formula, system, method, remark, ⁹¹Zr nuclear quadrupole coupling constant (NQCC) [MHz]
baddeleyite (ZrO2), "O-site F, charge 0, spin 1/2, on the O site with 3 Zr at a mean 2.09 Å, about C1 symmetry, nucleus: Zr with 7 O at 2.06 to 2.25 Å, 3.41 Å from the atom with the most spin", DD-PBE0 on HSE06 geometries, not checked against measurements, -26.1